| Compound | Space group | Case | Method | Computed E_g [eV] |
|---|---|---|---|---|
| AlBN₂ | #160 | -0.8% uniaxial strain along [0001] | HSE06 | 4.57 |